bare TiN(100) versus amorphous Si3N4 with 4.3 NH2 and 4.3 NH per nm², initial uptake of bis(ethylcyclopentadienyl)ruthenium after the inhibitor pyridine (100 Pa; a layer with a one-molecule gap in each cell wherever it stays), precursor at 10 Pa | transition-state theory on optB88-vdW//r²SCAN+rVV10 (no better than guessing on published processes) (remark: r2SCAN+rVV10 missed its lab check on sticking probabilities; first steps on ideal surfaces, not a film's selectivity; one patch of a glass that a learned potential made; the slab has a lower form; this approach missed its lab check on selectivity; uptake on Si3N4 is rough; uptake on TiN(100) may be too low) | log₁₀ of the uptake selectivity ratio, TiN(100) over Si3N4, at 150 °C -45.1 | log₁₀ of the uptake selectivity ratio, TiN(100) over Si3N4, at 250 °C -36.4 | log₁₀ of the uptake selectivity ratio, TiN(100) over Si3N4, at 350 °C -30.5